Computed values

Ag3NbS4 (space group P-43n, cubic)
functional: HSE
calculated min. direct gap: 1.12 eV
calculated SOC-corrected band gap: 1.11 eV

CaPbGeO4 (space group Pnma)
functional: GGA-PBEsol
theoretical density: 5.76 g cm⁻³
energy above the convex hull of competing phases: 14 meV per atom

ThTe4 (space group P4/mcc, tetragonal)
functional: r2SCAN+rVV10
enthalpy of formation: -0.81 eV atom⁻¹

Tl2SiF6 (space group R-3m)
functional: r²SCAN
net magnetic moment μ: 0.00 Bohr magnetons per atom

V13S24 (space group C2/m, monoclinic)
functional: r²SCAN
remark: the magnetic order is undecided
net magnetic moment μ: 0.25 Bohr magnetons per atom

Pt5Si9 (space group P63/mmc)
functional: r²SCAN
theoretical density: 9.13 g cm⁻³
energy above the convex hull of competing phases: 24 meV per atom
cohesive energy (E_coh): 5.50 eV atom⁻¹
D(EF): 0.17 per eV per atom

As2TeS2 (space group P21/c)
functional: r2SCAN+rVV10
bulk elastic modulus: 21 GPa

FeCr7N16 (space group P-6m2, hexagonal)
functional: r2SCANh
calculated Eg: 0.78 eV

Zr3Ru4Bi(110) (space group Im-3m, cubic)
functional: RPBE
remark: on the ZrRu side of (110), next to Ru and Zr
DFT-RPBE N2 dissociation barrier relative to the adsorbed molecule: 0.72 eV
RPBE transition-state energy for N2 dissociation: 0.06 eV
RPBE dissociative adsorption energy of N2 (adjacent fragments): -1.19 eV

Tl4TiO4 (space group I-4, tetragonal)
functional: r2SCAN+rVV10
hydrogenic acceptor binding energy: 52.9 meV
aB* of a hydrogen-like acceptor: 8.4 angstrom
effective static dielectric constant seen by a point charge: 16.1

AgMg2GaSe4 (space group Pmn21, orthorhombic)
functional: r2SCAN+rVV10
shear modulus of elasticity: 17 GPa
Young's modulus E: 45 GPa

Cr3Au2Si6 (space group Immm, orthorhombic)
functional: r²SCAN
theoretical density: 8.17 g cm⁻³
cohesive energy (E_coh): 4.21 eV atom⁻¹
D(EF): 0.301 per eV per atom

CdMnSiO5 (space group C2/c, monoclinic)
functional: r²SCAN
enthalpy of formation: -2.21 eV atom⁻¹

V3(PO4)2 (space group P21/c, monoclinic)
functional: r²SCAN
shear modulus of elasticity: 52 GPa
Young's modulus E: 132 GPa

c-Zr3N4 (space group I-43d), ion: Cu, by: interstitial, directions: 1
functional: HSE06 (on a learned potential's structures, which DFT didn't relax again where its forces were small, with any size correction from that potential's own relaxations, and in HSE06's lattice)
remark: here with no correction for the supercell's size
HSE06 diffusion barrier for interstitial copper along the most favourable path: 1.65 eV

Ag3Ge5P6(110) (space group I-43m, cubic)
functional: r²SCAN
remark: may be polar
specific surface energy: 0.96 J m-2

Ba4Al6O13 (space group I-43m, cubic)
functional: HSE
calculated Eg: 4.60 eV

Cs2AuH2 (space group P4/mnc)
functional: r2SCAN+rVV10
theoretical density: 4.20 g cm⁻³
energy above the convex hull of competing phases: 55 meV per atom
cohesive energy (E_coh): 2.26 eV atom⁻¹
D(EF): 0.42 per eV per atom

Sr2Y2Sc6In4O3(001) (space group I4/mmm, tetragonal)
functional: r²SCAN
electron work function: 2.16 eV

LiBeSnPN4 (space group I-4, tetragonal)
functional: r²SCAN
net magnetic moment μ: 0.00 Bohr magnetons per atom

Hf3PbC2Bi (space group P2/m, monoclinic)
functional: r²SCAN
bulk elastic modulus: 59 GPa

NbS2 (space group I4/m, tetragonal)
functional: GGA-PBEsol
cell volume per atom: 21.3 A^3/atom

MgZnO2 (space group I41/amd, tetragonal)
functional: HSE
net magnetic moment μ: 0.00 Bohr magnetons per atom

RuSb32O47 (space group P1)
functional: r2SCANh
calculated Eg: 2.36 eV

CrRhTe2 (space group P-3m1, trigonal)
functional: r²SCAN
enthalpy of formation: -0.32 eV atom⁻¹

Ti3AlC2 (space group P63/mmc, hexagonal)
functional: r²SCAN
cell volume per atom: 12.7 A^3/atom

In3N (space group Imm2, orthorhombic)
functional: LDA
cell volume per atom: 20.1 A^3/atom

VNiB3(116) (space group I41/amd, tetragonal), spin-restricted
functional: r²SCAN
electron work function: 4.85 eV

Ti2AlB6 (space group P6/mmm, hexagonal)
functional: r²SCAN
shear modulus of elasticity: 191 GPa
Young's modulus E: 450 GPa

MgIn2SnN4 (space group I-4)
functional: r2SCAN+rVV10
calculated min. direct gap: 0.68 eV

AuVO4 (space group C2/c, monoclinic)
functional: r²SCAN
shear modulus of elasticity: 18 GPa
Young's modulus E: 46 GPa

Cs3Cu2AlMo4O16 (space group I-42d, tetragonal)
functional: r2SCAN+U
cell volume per atom: 17.6 A^3/atom